| formula | symmetry | theory | remark | result |
|---|---|---|---|---|
| Fe2Ge2Nd | I4/mmm | r2SCAN meta-GGA | 4f levels left out | calculated bandgap energy 0.00 eV |
| (010) vaterite-type BGdO3 surface | C2/c | r2SCAN meta-GGA | - | E_vac − E_VBM 6.24 eV |